Simulation summary

## SiMe2(NMe2)2 adsorbed on bare amorphous InGaZnO4, coverage 0.86 per nm², intact
r²SCAN+rVV10 results
remark: not checked against measurements; one small patch, and a learned potential made the glass
adsorption energy (negative if bound): -2.17 eV

## formation of 2 OH* from H₂O* and O* on the Al-terminated (110) facet of Al₃Ti
harmonic transition-state theory on r²SCAN+rVV10//rev-vdW-DF2 results
remark: the same calculation in rev-vdW-DF2 missed its lab check on barriers
log10 of the forward rate constant in s⁻¹ (200 °C, per site at unit coverages): 10.5
log10 of the forward rate constant in s⁻¹ (300 °C, per site at unit coverages): 10.7
log10 of the forward rate constant in s⁻¹ (400 °C, per site at unit coverages): 10.8
log10 of the backward rate constant in s⁻¹ (300 °C, per site at unit coverages): 9.2

## Cu solute at the Σ13 (510)/[001] symmetrical tilt grain boundary of bcc Mo, one solute per 0.76 nm² of boundary area
RPBE results
remark: the same calculation in r2SCAN missed its lab check
segregation energy from a substitutional site in bulk Mo (negative if bound) (most stable site): -0.78 eV

## RhAl (rhodium aluminide) in #221, Ru_Rh at the (110) APB, R = 1/2[1-11], after in-plane sliding away from the ideal structure
PBEsol on r²SCAN geometries results
remark: not checked against measurements
segregation energy (on the site nearest the fault plane, negative if bound): 0.620 eV
segregation energy (on the lowest site near the fault, negative if bound): 0.144 eV

## cubic indium oxide, C_O, q = -1, S = 1/2, n_def = 1 × 10²⁰ cm⁻³, no scattering by free electrons or holes
HSE06 (partly with r²SCAN force constants) + T-matrix and Boltzmann transport results
remark: the same calculation in r2SCAN missed its lab check on dopants that give free carriers; the defect's scattering is probably a little low; leaves out scattering by the defect's spin or reorientation; the change in the bonds probably reaches beyond the atoms calculated
mean phonon-defect scattering rate from the force-constant change alone (0.5 THz): 0.028 ns⁻¹
mean phonon-defect scattering rate from the force-constant change alone (1 THz): 0.44 ns⁻¹
mean phonon-defect scattering rate from the force-constant change alone (1.5 THz): 2.4 ns⁻¹
mean phonon-defect scattering rate from the force-constant change alone (2 THz): 9.0 ns⁻¹
mean phonon-defect scattering rate from the force-constant change alone (3 THz): 42 ns⁻¹
mean phonon-defect scattering rate from the force-constant change alone (4 THz): 44 ns⁻¹

## rutile tin dioxide in #136, Ga_Sn, lowest-energy configuration for each charge state
HSE06 results
remark: the supercell may bias an open shell's anisotropy; not checked against measurements
change in formation energy at a hydrostatic volume change of -1.5% (charge 0): -63 meV
change in formation energy at a hydrostatic volume change of +1.5% (charge 0): 54 meV
change in formation energy at -2% biaxial strain in the (001) plane (charge 0): -77 meV
change in formation energy at +2% biaxial strain in the (001) plane (charge 0): 27 meV
change in formation energy at -1% strain under uniaxial stress along [100] (charge 0): -6 meV
change in formation energy at +1% strain under uniaxial stress along [100] (charge 0): 4 meV

## anatase TiO2 in I41/amd, F on O's site next to interstitial H, charge +2, C1 but nearly Cs symmetry, local vibrational mode: the highest of 2, mainly a stretch of O-H
r2SCAN results
remark: the defect's name may not fit its relaxed structure
isotope shift of the harmonic wavenumber (D in place of the defect's H): -974.7 cm-1
harmonic H/D wavenumber ratio (D in place of the defect's H): 1.375
isotope shift of the harmonic wavenumber (¹⁸O in place of ¹⁶O at an O 0.98 Å from the defect's H): -11.2 cm-1

## 4H-silicon carbide, Oᵢ-Hᵢ associate, 4H polytype, charge -1, atom: Si with 1 H at 1.51 Å, 1 O at 1.63 Å and 3 C at 1.87 to 1.91 Å, 1.5 Å from the defect
r2SCAN results
Bader charge of Si (ground state): 2.90 e
change in the Bader charge of Si (from the perfect crystal): 0.17 e

## amorphous oxide of In and Zn in the atomic ratio 1:1, In atom (neighbours O at 2.06, 2.06, 2.13, 2.15 and 2.46 Å; nearest metal Zn at 2.77 Å; 2.12 Å from the defect) at an O vacancy (charge +1; the missing O was bonded to 3 In and 1 Zn; nearest metals Zn at 1.8 Å, In at 2.1 Å, In at 2.1 Å, In at 2.9 Å and In at 3.1 Å)
HSE06 on r²SCAN geometries results
remark: not checked against measurements; a learned potential made the glass; it may ionize in a larger cell; this method's Ga and In couplings were 30 to 70% too small in two measured radicals; the isotropic part lacks core polarization; this form is never the stable one in HSE06
isotropic ¹¹⁵In hyperfine coupling: -33.5 MHz
principal ¹¹⁵In hyperfine value (smallest in size): -11.0 MHz
principal ¹¹⁵In hyperfine value (middle in size): -43.6 MHz
principal ¹¹⁵In hyperfine value (largest in size): -46.0 MHz

## loss of one Cl atom from adsorbed Al(CH₃)₂Cl₂ to the surface, forming Al(CH₃)₂Cl* and Cl*, on Al-terminated RuAl(100)
harmonic transition-state theory on optB88-vdW//rev-vdW-DF2 results
remark: the same calculation in rev-vdW-DF2 missed its lab check on barriers
log10 of the forward rate constant in s⁻¹ (200 °C): 13.0
log10 of the forward rate constant in s⁻¹ (300 °C): 13.1
log10 of the forward rate constant in s⁻¹ (400 °C): 13.1
log10 of the backward rate constant in s⁻¹ (300 °C, per site at unit coverages): 10.1

## SiO₂(101) (α-cristobalite, 4.9 single silanols/nm²), band of the O-H stretch of weakly hydrogen-bonded OH bonded to Si (2 modes per cell) at the reacting site before the step O-H* + SiPh(OMe)3 → O-SiPh(OMe)2* + MeOH, 1.6 nm² surface cell
PBEsol results
mean length of the stretching bonds: 0.985 Å

## Ge at an Ta site in a-Ru₅₀Ta₅₀, site-averaged
RPBE on r²SCAN geometries results
remark: not checked against measurements; a learned potential made the glass; only 1 site gave a value; sites were chosen for an easy hop of the host's atom
binding energy to a neighbouring Ta vacancy (positive if they attract): 0.40 eV

## Br⁺ elimination from RuBr(CO)₂⁺ in vacuum to yield Ru(CO)₂
ωB97M-V//ωB97X-D3(BJ) results
remark: not checked against measurements
dissociation energy at 0 K: 6.56 eV

## AlN (aluminum nitride) in #186, ordered substitutional alloy with Sc occupying 1/6 of the Al sites, wurtzite phase, neutral Al₅ScN₆ cell with P31m symmetry, under uniaxial tensile stress in the [0001] direction
r2SCAN results
distance between the Al-N neighbours that the load stretches most (at 12.5% tensile strain): 2.099 Å
distance between the Al-N neighbours that the load stretches most (at 15% tensile strain): 2.191 Å
distance between the Al-N neighbours that the load stretches most (at 16% tensile strain): 2.253 Å
distance between the Al-N neighbours that the load stretches most (at 17.5% tensile strain): 2.363 Å

## BHF(ads) → BF(ads) + H(ads) on the Pt(111) surface
harmonic transition-state theory on RPBE//rev-vdW-DF2 results
remark: the saddle is mainly another motion than the bond's breaking
log10 of the forward rate constant in s⁻¹ (200 °C): 11.3
log10 of the forward rate constant in s⁻¹ (300 °C): 11.5
log10 of the forward rate constant in s⁻¹ (400 °C): 11.6
log10 of the backward rate constant in s⁻¹ (300 °C, per site at unit coverages): 0.4

## bare Cu(111), reaction EtI → C2H4I* + H* (by C-H scission; EtI = iodoethane), 0.88 nm² cell, gas at 10 Pa
transition-state theory on r²SCAN+rVV10 results
remark: this method missed its lab check on sticking probabilities; a lower path may exist; with estimated vibrations
log10 of the prefactor of the reaction from the adsorbed state in s⁻¹ (250 °C): 13.7
log10 of the rate constant of the reaction from the adsorbed state in s⁻¹ (250 °C): 0.1

## wurtzite Al₀.₆₇Sc₀.₃₃N(0001) film sandwiched between two Ta(110) electrodes under short-circuit boundary conditions, 8 cation planes thick, ordered alloy with zigzag chains of the rarer cation, bcc Ta strained to fit the film, single domain
TASK on r²SCAN+rVV10 geometries results
remark: the same calculation in r2SCAN+rVV10 missed its lab check; the electrode is strained by up to 5.2%; an interface reacted; includes any change in the interface's bonding
change in the electron barrier on polarization switching (pointing away from the electrode minus toward it): -0.15 eV

## surface reaction between IrCl₃* and AlH₂* giving AlH₂Cl* and IrCl₂* on iridium (111)
r²SCAN+rVV10//rev-vdW-DF2 results
remark: the same calculation in rev-vdW-DF2 missed its lab check; a bond is so stretched that an adsorbate may be little more than its pieces; no saddle, as the path falls straight to the products
energy of the proposed path's top above the separately adsorbed reactants: 0.34 eV

## Ge(100)-(2×1) with the dangling bond of each dimer atom saturated by H, band of the antisymmetric deformation of CH3 bonded to C (mixed with the scissor of CH2 bonded to C and N; 5 modes per cell) at the reacting site after the step Ge-H* + Hf(NEtMe)4 → Ge-Hf(NEtMe)3* + HNEtMe, 1.3 nm² surface cell
PBEsol results
remark: not checked against measurements; the product may have lower forms
infrared intensity (per cell, field normal to the surface): 13 km/mol

## Al(C₂H₅)F₂ adsorbed on the Al-terminated Al₃Ta(110) surface
r²SCAN+rVV10//rev-vdW-DF2 results
remark: the same calculation in rev-vdW-DF2 missed its lab check
adsorption energy (negative if bound): -2.45 eV
formation energy (against Al(s), CH4(g), HF(g) and H2(g)): -3.57 eV

## CH₃NH(ads) → CH₂NH(ads) + H(ads) on the Ru(0001) surface
harmonic transition-state theory on RPBE//rev-vdW-DF2 results
log10 of the forward rate constant in s⁻¹ (200 °C): 7.2
log10 of the forward rate constant in s⁻¹ (300 °C): 8.1
log10 of the forward rate constant in s⁻¹ (400 °C): 8.8
log10 of the backward rate constant in s⁻¹ (300 °C, per site at unit coverages): 6.8

## clean (100) surface of TiN, reaction Ru(tmm)(CO)3 → Ru(tmm)(CO)2* + CO* (Ru(tmm)(CO)3 = tricarbonyl(trimethylenemethane)ruthenium) at a full inhibitor layer of pivalic acid (bound by tBuCOOH → C5H9O2* + ½ H2; 3.9 per nm²), in-plane cell area 1.78 nm², pressure of the gas 10 Pa
transition-state theory on rev-vdW-DF2//r²SCAN+rVV10 results
remark: not checked against measurements; from a constrained structure, not a true saddle; the reference layer relaxed to a lower form; with estimated vibrations
log10 of the reaction probability per collision (250 °C): -63.2

## BHOH* dissociation into BH* and OH* on W(110)
optB88-vdW//rev-vdW-DF2 results
remark: not checked against measurements
reaction energy (each species adsorbed separately): -0.11 eV

## m-phase Hf₀.₅Zr₀.₅O₂ (P21/c), uncompensated V_O site fraction 3.12%, 0 GPa, Hf₁₆Zr₁₆O₆₂ quasirandom supercell, single configuration
r²SCAN+rVV10 results
effective coordination number of Hf: 6.8
mean bond length of Hf: 2.128 Å
effective coordination number of Zr: 6.3
mean bond length of Zr: 2.138 Å
effective coordination number of O: 3.4
mean bond length of O: 2.133 Å

## niobium and nitrogen co-doped monoclinic ZrO₂ (P21/c) with cation-site and anion-site dopant fractions of 6.25% and 3.12% respectively, 0 GPa, Zr₃₀Nb₂O₆₂N₂ quasirandom supercell, single configuration
PBEsol results
remark: not checked against measurements
shortest edge of the pseudocubic cell: 5.119 Å
middle edge of the pseudocubic cell: 5.197 Å
longest edge of the pseudocubic cell: 5.297 Å

## gaseous triethylindium (InEt3), In atom (bonded to 3 C), isolated molecule
RPBE ΔSCF on r²SCAN+rVV10 geometries results
remark: its lab check passed, but lacked some of these elements
core-level In 3d5/2 binding-energy shift (relative to In bonded to 3 C in gaseous InMe3): -0.37 eV

## a-HfO₂ with a surface OH coverage of 6.7 per nm², butyltrihydroxysilane adsorbed, surface cell area 1.19 nm²
HSE06-D3(BJ)//r²SCAN+rVV10 results
remark: not checked against measurements; one patch of a glass that a learned potential made
molecular adsorption energy (negative if bound): -2.01 eV

## TaSi₂ (tantalum disilicide) in #180, antisite mixing between the sublattices, degree of long-range order η = 0.50, 1 for perfect order, 0 for a random alloy, no lattice vibrations, isotropic average
PBEsol + Kubo-Greenwood results
remark: not checked against measurements; the lattice partly rebuilt itself on relaxing; a cell changed shape, which a film might not allow
residual resistivity: 163 μΩ cm

## amorphous 2:1:1 indium-gallium-zinc oxide, H atom (of a hydroxyl; nearest O at 1.004 and 1.61 Å; its O has In at 2.13 Å (which has 6 O), In at 2.18 Å (6 O), In at 2.51 Å (5 O)) at interstitial H (charge -1; as a hydroxyl; nearest metals In at 2.8 Å, In at 2.8 Å, In at 2.9 Å, In at 3.0 Å and In at 3.1 Å)
LAK on r²SCAN geometries results
remark: such values missed their lab check, which had only other elements; a learned potential made the glass; it may ionize in a larger cell; metals trap two of the electrons, and in HSE06 such forms are almost never as stable as charge +1; includes a lasting rearrangement of the glass
quadrupole coupling C_Q of ²H: 0.183 MHz
field-gradient asymmetry η: 0.05

## otherwise bare Si(001)-(2×1), reaction CH(CH3)2* → H* + C3H6(g) (β-hydride elimination; the group's β H atom goes to a surface Si atom that is two bonds from its site) at the two atoms of one dimer (Si-CH(CH3)2 and Si-H), 2.36 nm² supercell
r²SCAN+rVV10 results
remark: not checked against measurements; a state with two lone dangling bonds may have a lower, spin-polarized form
activation barrier: 1.77 eV
reverse barrier (from the adsorbed products): 0.74 eV
overall barrier (largest rise from any state to a later one, desorption included): 1.79 eV

## beta-gallium oxide in #12, Zr_Ga, 1×10²⁰ defects per cm³ on octahedral gallium sites, each of charge +1, ignoring scattering by free electrons and holes, mean over crystal directions
HSE06 (partly with r²SCAN force constants) + T-matrix and Boltzmann transport results
remark: the same calculation in r2SCAN missed its lab check on dopants that give free carriers; the defect's scattering is probably a little low
lattice thermal conductivity at 200 K: 23.0 W/(m K)
lattice thermal conductivity at 400 K: 10.7 W/(m K)
lattice thermal conductivity at 600 K: 7.16 W/(m K)

## Mn on the Co site at the Σ11 (113)[1-10] symmetric tilt grain boundary of fluorite-structured CoSi₂, 1.07 solute atoms/nm²
r2SCAN results
remark: the functionals differ on the solute's moment
magnetic moment of the Mn solute: 1.79 μB